Simulation summary

Compound & Space group & Method & Result \\
\hline
Sn4CdTe5 & I4/mmm & PET-MAD-S 1.6 (machine-learned potential) & shear modulus (Hill average) 20.30 GPa; Young's modulus (Hill average) 51.89 GPa; elastic constant C11 63.27 GPa; elastic constant C12 36.68 GPa; elastic constant C13 13.68 GPa; elastic constant C33 95.99 GPa \\
Ge3Sn2Se2Te3 & C2/m & PET-OMat-S (machine-learned potential) & shear modulus (Hill average) 22.93 GPa; Young's modulus (Hill average) 57.92 GPa; Poisson's ratio (Hill average) 0.263; longitudinal speed of sound in a polycrystal 3.451 km/s; transverse speed of sound in a polycrystal 1.957 km/s; elastic Debye temperature 214.3 K \\
Zn2Cd2SeTe3 & Fmm2 & Stillinger-Weber (force field) & shear modulus (Hill average) 23.36 GPa; Young's modulus (Hill average) 61.16 GPa; Poisson's ratio (Hill average) 0.309; longitudinal speed of sound in a polycrystal 3.832 km/s; transverse speed of sound in a polycrystal 2.014 km/s; elastic Debye temperature 217.1 K \\
AgSr2O2I & R-3m & SevenNet-l3i5 (machine-learned potential) & shear modulus (Hill average) 17.00 GPa; Young's modulus (Hill average) 45.54 GPa; elastic constant C11 74.85 GPa; elastic constant C12 36.52 GPa; elastic constant C13 28.42 GPa; elastic constant C33 88.21 GPa \\
Cs2LaRuO6 & Fm-3m & MACE-MPA-0 (machine-learned potential) & shear modulus (Hill average) 36.73 GPa; Young's modulus (Hill average) 96.98 GPa; elastic constant C11 145.7 GPa; elastic constant C12 61.93 GPa; elastic constant C44 33.66 GPa; Poisson's ratio (Hill average) 0.320 \\
Mg2PSb3 & Cmc21 & PET-MAD-S 1.6 (machine-learned potential) & shear modulus (Hill average) 10.24 GPa; Young's modulus (Hill average) 27.97 GPa; Poisson's ratio (Hill average) 0.365; longitudinal speed of sound in a polycrystal 3.483 km/s; transverse speed of sound in a polycrystal 1.605 km/s; elastic Debye temperature 171.4 K \\
InGa3Al2N6 & C222 & PET-OMAD-S (machine-learned potential) & shear modulus (Hill average) 89.05 GPa; Young's modulus (Hill average) 228.5 GPa; Poisson's ratio (Hill average) 0.283; Vickers hardness (empirical estimate) 13.45 GPa; longitudinal speed of sound in a polycrystal 7.339 km/s; transverse speed of sound in a polycrystal 4.036 km/s \\
ULi2S3 & C2/m & PBEsol & shear modulus (Hill average) 26.26 GPa; Young's modulus (Hill average) 65.82 GPa; largest spin moment on one atom 1.738 μB; Poisson's ratio (Hill average) 0.253; longitudinal speed of sound in a polycrystal 3.936 km/s; transverse speed of sound in a polycrystal 2.263 km/s \\
Sn6Ge5Si & P3m1 & SevenNet-l3i5 (machine-learned potential) & shear modulus (Hill average) 16.01 GPa; Young's modulus (Hill average) 43.12 GPa; elastic constant C11 66.41 GPa; elastic constant C12 35.02 GPa; elastic constant C13 36.04 GPa; elastic constant C33 76.83 GPa \\
Sc2PAs & P6_3/mmc & PET-OMat-S (machine-learned potential) & shear modulus (Hill average) 55.61 GPa; Young's modulus (Hill average) 138.2 GPa; elastic constant C11 145.6 GPa; elastic constant C12 52.67 GPa; elastic constant C13 59.53 GPa; elastic constant C33 173.1 GPa \\
Pd3CoGeSi3 & Pm & PET-OMat-S (machine-learned potential) & shear modulus (Hill average) 56.92 GPa; Young's modulus (Hill average) 151.1 GPa; Poisson's ratio (Hill average) 0.328; longitudinal speed of sound in a polycrystal 5.399 km/s; transverse speed of sound in a polycrystal 2.734 km/s; elastic Debye temperature 373.4 K \\
AlScPAs & Cm & PET-OMat-S+D3(BJ) (machine-learned potential) & shear modulus (Hill average) 30.52 GPa; Young's modulus (Hill average) 75.65 GPa; Poisson's ratio (Hill average) 0.239; longitudinal speed of sound in a polycrystal 4.874 km/s; transverse speed of sound in a polycrystal 2.853 km/s; elastic Debye temperature 348.8 K \\